Simulation summary

## Ca<sub>3</sub>YAg<sub>4</sub> (space group P4/mmm)
DFT-r2SCAN results
unscreened Drude ħω_p: 5.41 eV
smallest principal Drude plasma energy ħω_p: 5.22 eV
lowest volume plasmon energy E<sub>p</sub>: 10.27 eV
localized surface plasmon resonance quality factor −ε<sub>1</sub>/ε<sub>2</sub> at 633 nm: 0.72
α<sub>s</sub> (opaque sample): 32 %
visible light transmittance of a 10 nm film: 52 %

## Ru<sub>2</sub>ZnSn (space group Fm-3m)
DFT-r2SCAN results
unscreened Drude ħω_p: 6.66 eV
lowest volume plasmon energy E<sub>p</sub>: 18.09 eV
α<sub>s</sub> (opaque sample): 39 %
visible light transmittance of a 10 nm film: 32 %
avg. Im ε<sub>inter</sub> for λ from 800 to 2500 nm: 8.5

## Mo<sub>2</sub>Ni<sub>3</sub>Pt<sub>4</sub> (space group C2/m)
DFT-r2SCAN results
unscreened Drude ħω_p: 3.50 eV
smallest principal Drude plasma energy ħω_p: 2.68 eV
α<sub>s</sub> (opaque sample): 33 %
visible light transmittance of a 10 nm film: 7 %
spectral width of the indefinite-permittivity range: 0.00 eV
avg. Im ε<sub>inter</sub> for λ from 800 to 2500 nm: 59

## V<sub>2</sub>RuSi (space group Ama2)
DFT-r2SCAN results
unscreened Drude ħω_p: 4.46 eV
lowest volume plasmon energy E<sub>p</sub>: 21.51 eV
α<sub>s</sub> (opaque sample): 38 %
visible light transmittance of a 10 nm film: 14 %
spectral width of the indefinite-permittivity range: 0.00 eV
avg. Im ε<sub>inter</sub> for λ from 800 to 2500 nm: 43

## Sc<sub>4</sub>HfRh<sub>5</sub> (space group P4/mmm)
DFT-r2SCAN results
unscreened Drude ħω_p: 4.49 eV
smallest principal Drude plasma energy ħω_p: 4.33 eV
lowest volume plasmon energy E<sub>p</sub>: 11.56 eV
localized surface plasmon resonance quality factor −ε<sub>1</sub>/ε<sub>2</sub> at 633 nm: 0.40
α<sub>s</sub> (opaque sample): 43 %
visible light transmittance of a 10 nm film: 45 %

## Ta<sub>4</sub>NiAs (space group I422)
DFT-r2SCAN results
unscreened Drude ħω_p: 3.25 eV
smallest principal Drude plasma energy ħω_p: 2.56 eV
lowest volume plasmon energy E<sub>p</sub>: 21.47 eV
α<sub>s</sub> (opaque sample): 44 %
visible light transmittance of a 10 nm film: 23 %
spectral width of the indefinite-permittivity range: 0.00 eV

## Zn2Ga3Al2 (space group Immm)
DFT-r2SCAN results
unscreened Drude ħω_p: 8.46 eV
smallest principal Drude plasma energy ħω_p: 7.13 eV
lowest volume plasmon energy E<sub>p</sub>: 14.09 eV
localized surface plasmon resonance quality factor −ε<sub>1</sub>/ε<sub>2</sub> at 633 nm: 1.1
α<sub>s</sub> (opaque sample): 16 %
visible light transmittance of a 10 nm film: 9 %

## Ba2InBiSb (space group P21/m)
r2SCAN+rVV10 results
unscreened Drude ħω_p: 2.55 eV
smallest principal Drude plasma energy ħω_p: 0.65 eV
lowest volume plasmon energy E<sub>p</sub>: 9.96 eV
α<sub>s</sub> (opaque sample): 59 %
visible light transmittance of a 10 nm film: 35 %
spectral width of the indefinite-permittivity range: 0.87 eV

## ScMgAg<sub>4</sub> (space group Cmmm)
DFT-r2SCAN results
unscreened Drude ħω_p: 5.29 eV
smallest principal Drude plasma energy ħω_p: 5.11 eV
lowest volume plasmon energy E<sub>p</sub>: 9.31 eV
localized surface plasmon resonance quality factor −ε<sub>1</sub>/ε<sub>2</sub> at 633 nm: 0.16
α<sub>s</sub> (opaque sample): 40 %
visible light transmittance of a 10 nm film: 33 %

## Rh<sub>3</sub>S<sub>8</sub> (space group R-3)
DFT-r2SCAN results
unscreened Drude ħω_p: 2.14 eV
smallest principal Drude plasma energy ħω_p: 1.26 eV
α<sub>s</sub> (opaque sample): 59 %
visible light transmittance of a 10 nm film: 28 %
avg. Im ε<sub>inter</sub> for λ from 800 to 2500 nm: 5.3

## NbVW (space group Cmme)
DFT-r2SCAN results
unscreened Drude ħω_p: 6.54 eV
smallest principal Drude plasma energy ħω_p: 5.48 eV
lowest volume plasmon energy E<sub>p</sub>: 23.04 eV
localized surface plasmon resonance quality factor −ε<sub>1</sub>/ε<sub>2</sub> at 633 nm: 0.18
α<sub>s</sub> (opaque sample): 33 %
visible light transmittance of a 10 nm film: 18 %

## RhUS<sub>3</sub> (space group Pnma)
DFT-r2SCAN results
unscreened Drude ħω_p: 1.11 eV
smallest principal Drude plasma energy ħω_p: 0.53 eV
lowest volume plasmon energy E<sub>p</sub>: 19.75 eV
α<sub>s</sub> (opaque sample): 60 %
visible light transmittance of a 10 nm film: 38 %
spectral width of the indefinite-permittivity range: 0.00 eV

## MgHf<sub>2</sub>Nb (space group P4/mmm)
DFT-r2SCAN results
unscreened Drude ħω_p: 4.45 eV
smallest principal Drude plasma energy ħω_p: 3.83 eV
lowest volume plasmon energy E<sub>p</sub>: 16.39 eV
α<sub>s</sub> (opaque sample): 43 %
visible light transmittance of a 10 nm film: 25 %
spectral width of the indefinite-permittivity range: 0.00 eV

## BaAu6Sb2 (space group P4/mmm)
DFT-r2SCAN results
unscreened Drude ħω_p: 4.61 eV
smallest principal Drude plasma energy ħω_p: 4.28 eV
lowest volume plasmon energy E<sub>p</sub>: 10.64 eV
localized surface plasmon resonance quality factor −ε<sub>1</sub>/ε<sub>2</sub> at 633 nm: 0.01
α<sub>s</sub> (opaque sample): 41 %
visible light transmittance of a 10 nm film: 28 %

## Y2Pd3Al5 (space group Ibam)
DFT-r2SCAN results
unscreened Drude ħω_p: 2.59 eV
smallest principal Drude plasma energy ħω_p: 2.12 eV
lowest volume plasmon energy E<sub>p</sub>: 14.71 eV
localized surface plasmon resonance quality factor −ε<sub>1</sub>/ε<sub>2</sub> at 633 nm: 0.15
α<sub>s</sub> (opaque sample): 43 %
visible light transmittance of a 10 nm film: 32 %

## InGa2Sn2 (space group P4/mbm)
DFT-r2SCAN results
unscreened Drude ħω_p: 8.24 eV
smallest principal Drude plasma energy ħω_p: 7.14 eV
lowest volume plasmon energy E<sub>p</sub>: 12.73 eV
localized surface plasmon resonance quality factor −ε<sub>1</sub>/ε<sub>2</sub> at 633 nm: 1.7
α<sub>s</sub> (opaque sample): 13 %
visible light transmittance of a 10 nm film: 10 %

## SrPdGa<sub>4</sub> (space group Cmcm)
DFT-r2SCAN results
unscreened Drude ħω_p: 4.98 eV
smallest principal Drude plasma energy ħω_p: 4.09 eV
lowest volume plasmon energy E<sub>p</sub>: 13.26 eV
localized surface plasmon resonance quality factor −ε<sub>1</sub>/ε<sub>2</sub> at 633 nm: 0.74
α<sub>s</sub> (opaque sample): 28 %
visible light transmittance of a 10 nm film: 21 %

## W<sub>2</sub>Rh<sub>9</sub>Zn (space group P4/mmm)
DFT-r2SCAN results
unscreened Drude ħω_p: 4.93 eV
smallest principal Drude plasma energy ħω_p: 4.05 eV
α<sub>s</sub> (opaque sample): 32 %
visible light transmittance of a 10 nm film: 7 %
spectral width of the indefinite-permittivity range: 0.00 eV
avg. Im ε<sub>inter</sub> for λ from 800 to 2500 nm: 57

## La<sub>3</sub>Ta<sub>2</sub>P<sub>2</sub>N<sub>4</sub> (space group I4/mmm)
DFT-r2SCAN results
unscreened Drude ħω_p: 2.26 eV
smallest principal Drude plasma energy ħω_p: 0.25 eV
lowest volume plasmon energy E<sub>p</sub>: 0.80 eV
threshold photon energy ħω_ib for interband absorption: 0.40 eV
photon-energy span of the clear window above the plasmon: 0.69 eV
α<sub>s</sub> (opaque sample): 64 %

## HfV<sub>4</sub>In (space group F-43m)
DFT-r2SCAN results
unscreened Drude ħω_p: 3.24 eV
lowest volume plasmon energy E<sub>p</sub>: 17.76 eV
localized surface plasmon resonance quality factor −ε<sub>1</sub>/ε<sub>2</sub> at 633 nm: 0.10
α<sub>s</sub> (opaque sample): 40 %
visible light transmittance of a 10 nm film: 21 %
avg. Im ε<sub>inter</sub> for λ from 800 to 2500 nm: 46

## YRuGa<sub>4</sub> (space group P2<sub>1</sub>/m)
DFT-r2SCAN results
unscreened Drude ħω_p: 3.56 eV
smallest principal Drude plasma energy ħω_p: 2.97 eV
lowest volume plasmon energy E<sub>p</sub>: 14.92 eV
localized surface plasmon resonance quality factor −ε<sub>1</sub>/ε<sub>2</sub> at 633 nm: 0.00
α<sub>s</sub> (opaque sample): 39 %
visible light transmittance of a 10 nm film: 19 %

## ErGa<sub>3</sub> (space group Pm-3m)
DFT-r2SCAN results
unscreened Drude ħω_p: 7.32 eV
lowest volume plasmon energy E<sub>p</sub>: 14.43 eV
localized surface plasmon resonance quality factor −ε<sub>1</sub>/ε<sub>2</sub> at 633 nm: 0.37
α<sub>s</sub> (opaque sample): 28 %
visible light transmittance of a 10 nm film: 11 %
avg. Im ε<sub>inter</sub> for λ from 800 to 2500 nm: 32

## Ga3RuBa (space group Pm-3m)
DFT-r2SCAN results
unscreened Drude ħω_p: 2.90 eV
lowest volume plasmon energy E<sub>p</sub>: 12.47 eV
threshold photon energy ħω_ib for interband absorption: 0.50 eV
α<sub>s</sub> (opaque sample): 58 %
visible light transmittance of a 10 nm film: 28 %
avg. Im ε<sub>inter</sub> for λ from 800 to 2500 nm: 7.4

## MnRhGa<sub>2</sub> (space group P4/mmm)
DFT-r2SCAN results
unscreened Drude ħω_p: 5.45 eV
smallest principal Drude plasma energy ħω_p: 4.83 eV
lowest volume plasmon energy E<sub>p</sub>: 18.20 eV
localized surface plasmon resonance quality factor −ε<sub>1</sub>/ε<sub>2</sub> at 633 nm: 0.01
α<sub>s</sub> (opaque sample): 44 %
visible light transmittance of a 10 nm film: 32 %

## Sr<sub>2</sub>RhPt<sub>3</sub>As<sub>4</sub> (space group P-4m2)
DFT-r2SCAN results
unscreened Drude ħω_p: 4.00 eV
smallest principal Drude plasma energy ħω_p: 2.29 eV
lowest volume plasmon energy E<sub>p</sub>: 15.28 eV
localized surface plasmon resonance quality factor −ε<sub>1</sub>/ε<sub>2</sub> at 633 nm: 0.40
α<sub>s</sub> (opaque sample): 45 %
visible light transmittance of a 10 nm film: 40 %

## CaNi4Sn2 (space group I4/mcm)
DFT-r2SCAN results
unscreened Drude ħω_p: 3.52 eV
smallest principal Drude plasma energy ħω_p: 3.03 eV
lowest volume plasmon energy E<sub>p</sub>: 14.11 eV
localized surface plasmon resonance quality factor −ε<sub>1</sub>/ε<sub>2</sub> at 633 nm: 0.16
α<sub>s</sub> (opaque sample): 45 %
visible light transmittance of a 10 nm film: 42 %

## LaYGeS (space group R3m)
r2SCAN+rVV10 results
unscreened Drude ħω_p: 1.99 eV
smallest principal Drude plasma energy ħω_p: 1.72 eV
lowest volume plasmon energy E<sub>p</sub>: 13.15 eV
α<sub>s</sub> (opaque sample): 62 %
visible light transmittance of a 10 nm film: 46 %
spectral width of the indefinite-permittivity range: 0.00 eV

## Ni3AuGa2 (space group P4/mmm)
DFT-r2SCAN results
unscreened Drude ħω_p: 5.96 eV
smallest principal Drude plasma energy ħω_p: 5.53 eV
lowest volume plasmon energy E<sub>p</sub>: 13.57 eV
localized surface plasmon resonance quality factor −ε<sub>1</sub>/ε<sub>2</sub> at 633 nm: 0.54
α<sub>s</sub> (opaque sample): 37 %
visible light transmittance of a 10 nm film: 36 %

## Sc<sub>3</sub>Mn<sub>3</sub>Al<sub>7</sub>Si<sub>5</sub> (space group P6<sub>3</sub>/mmc)
DFT-r2SCAN results
unscreened Drude ħω_p: 1.38 eV
smallest principal Drude plasma energy ħω_p: 1.25 eV
lowest volume plasmon energy E<sub>p</sub>: 18.18 eV
α<sub>s</sub> (opaque sample): 44 %
visible light transmittance of a 10 nm film: 19 %
spectral width of the indefinite-permittivity range: 0.00 eV

## Pd<sub>6</sub>PtGa<sub>2</sub> (space group Fmmm)
DFT-r2SCAN results
unscreened Drude ħω_p: 5.72 eV
smallest principal Drude plasma energy ħω_p: 5.32 eV
localized surface plasmon resonance quality factor −ε<sub>1</sub>/ε<sub>2</sub> at 633 nm: 0.58
α<sub>s</sub> (opaque sample): 33 %
visible light transmittance of a 10 nm film: 28 %
spectral width of the indefinite-permittivity range: 0.00 eV

## Sc<sub>6</sub>SbSe<sub>5</sub> (space group C2/m)
DFT-r2SCAN results
unscreened Drude ħω_p: 4.04 eV
smallest principal Drude plasma energy ħω_p: 3.61 eV
lowest volume plasmon energy E<sub>p</sub>: 18.38 eV
α<sub>s</sub> (opaque sample): 48 %
visible light transmittance of a 10 nm film: 70 %
spectral width of the indefinite-permittivity range: 0.00 eV

## RuRhAl2 (space group P4/mmm)
DFT-r2SCAN results
unscreened Drude ħω_p: 6.15 eV
smallest principal Drude plasma energy ħω_p: 5.93 eV
lowest volume plasmon energy E<sub>p</sub>: 20.96 eV
α<sub>s</sub> (opaque sample): 43 %
visible light transmittance of a 10 nm film: 36 %
spectral width of the indefinite-permittivity range: 0.00 eV